Calculations on a slab model of the (110) surface of Ca$_2$Sn$_2$AsP (thickness ≈ 12 Å, Sr substituted for the outermost Ca) with LDA yield a mean density of states in a window of roughly ±0.2 eV centred on E$_F$ of 0.291 states/eV per atom. Calculations on Mg$_6$SSe$_5$ (No. 12) with PET-OMat-S (machine-learned potential) yield an incompressibility of 65 GPa. With r2SCAN, we obtain for LaCuGa(10-10) (No. 189) (12.2 Å thin film) an avg. NN distance r$_{NN}$ of 2.765 Å, a height difference between the highest and lowest nuclei in the film of 11.16 Å and a minimum interatomic distance of 2.616 Å. Calculations on a slab model of the (110) surface of CaYS$_2$ (approximately 11 Å thick, {100} in cubic notation, with cadmium replacing the outermost calcium) with SOGGA (remark: doubtful) yield an electron work function of 2.99 eV. Calculations on the (100) surface of Ga2AsSb (Pmn21) (8.3 Å film) with r2SCAN yield an IP of 4.98 eV. With HSEsol, we obtain for Ti$_4$Mo(110) (No. 87) (10.1 Å thin film) a calculated E$_{gap}$ of 0.00 eV. With r2SCAN, we obtain for $\mathrm{Zr_{Ti}}$ in Ti$_2$TaSn (No. 131) (site fraction 1/16) an a-axis lattice constant of 5.247 Å, a unit-cell parameter c of 5.312 Å, an avg. dopant–NN distance (14 neighbors) of 3.096 Å and a lattice volume change on a per-atom basis of 0.975 %. With EAM (force field), we obtain for TaNi (No. 129) (remark: without LO-TO splitting) a highest Γ-point phonon frequency of 232 cm^-1. With PBEsol+DMFT, we obtain for NiAu$_2$(110) (No. 139) (4.0 Å thin film) a largest paramagnetic-state d-shell local moment at long times of 0.757 μB, a largest instantaneous d-shell magnetic moment of 1.038 μB and a ratio of the quasiparticle effective mass to the band mass of 5.959. Calculations on $\mathrm{Br_{Cl}}^{×}$ in a sheet of Bi$_2$O$_2$ClBr (supercell of 24 atoms at an in-plane biaxial strain of -2%, chemical potentials of the pure elements) with PBEsol yield a formation energy of 0.24 eV. With r2SCAN, we obtain for the (110) surface of Ta2SnO6 (C2/m) (10.6 Å film) a surface energy σ of 0.59 J/m^2. With r²SCAN+rVV10+SOC, we obtain for $\mathrm{Te_{Zn}}^{×}$ in ordered Cd$_{0.5}$Zn$_{0.5}$Te (No. 156) (36-atom supercell, elemental reference states) (remark: doubtful: it includes the strain energy of another functional's geometry) a formation energy of 2.47 eV. With r²SCAN+SOC, we obtain for Ga substituting for Ge (5-fold site) in Ca2Ir4InGe3 (C222) (1 in 9) a mean density of states in a window of roughly ±0.4 eV centred on E$_F$ of 0.392 states/eV per atom. With PET-MAD-S 1.6+D3(BJ) (machine-learned potential), we obtain for Zn substituting for Cu in CuInTe2 (I-42d) (1 in 8) a substitution energy E$_{sub}$ of -0.42 eV. Calculations on $\mathrm{Hg_{Al}}$ in AlPS$_3$Se (No. 1) (site fraction 1/6) with PET-OMat-S (machine-learned potential) yield a substitution energy E$_{sub}$ of 2.71 eV. Calculations on $\mathrm{O_{i}}^{×}$ in La$_7$Bi$_2$SbN$_2$ (No. 139) (24-site supercell) with r2SCAN yield a largest displacement magnitude among host-lattice atoms of 0.533 Å. With rVV10, we obtain for $\mathrm{Sc_{Ti}}$ (site 2 of 3) in MgTi$_5$Ni$_6$ (No. 12) (site fraction 1/10) a mean density of states in a window of roughly ±0.4 eV centred on E$_F$ of 1.019 states/eV per atom. With HSE06, we obtain for Cu$_2$HfS$_2$Se(001) (No. 12) (19.9 Å thin film) an electron affinity χ of 3.53 eV. With rev-vdW-DF2, we obtain for Hf2S3Te (Pm) a mean density of states in a window of roughly ±0.2 eV centred on E$_F$ of 0.095 states/eV per atom. Calculations on $\mathrm{V_{Nb}}^{×}$ in ScNb$_2$Si$_2$ (No. 127) (30-site supercell) with r2SCAN yield a mean outward NN displacement Δr around the defect of -0.028 Å and a largest displacement magnitude among host-lattice atoms of 0.047 Å. Calculations on $\mathrm{Si_{Ga}}$ in Ba$_2$Pt$_5$Ga$_4$ (No. 69) (site fraction 1/12) with HSE06 yield a substitution energy E$_{sub}$ of 0.00 eV. With PBEsol, we obtain for $\mathrm{V_{Sc}}^{×}$ in MgScRh$_4$ (No. 216) (24-site supercell) a mean outward NN displacement Δr around the defect of -0.040 Å and a largest displacement magnitude among host-lattice atoms of 0.292 Å. Calculations on AlB$_3$N$_2$P$_2$ (No. 8) with SevenNet-0+D3(BJ) (machine-learned potential) yield a softest optical mode frequency at q = 0 (negative if unstable) of 93.58 cm^-1. With HSE06, we obtain for ZnHgGe$_2$P$_2$As$_2$ (No. 1) a calculated E$_{gap}$ of 1.03 eV.